Computed values

Formula  Space group  Functional  Remark  Thermopower S (undoped, T = 300 K) [μV/K]  Thermopower S (undoped, T = 600 K) [μV/K]  Thermopower S (undoped, T = 900 K) [μV/K]
InGaS2  I4/mcm, No. 140  r2SCAN+SOC  The undoped crystal's own electrons and holes change the coefficient by 10 μV/K or more up to 10²⁰ per cm³ at 300 K, up to 10²⁰ at 600 K and up to 10²⁰ at 900 K, and the second set's often at heavier doping and lower temperature too. Those values, of which some even have their sign reversed, hang on the overlap, and on giving electrons and holes the same relaxation time. r2SCAN can close a real gap. HSE06 gives these bands no gap  -1  0  -2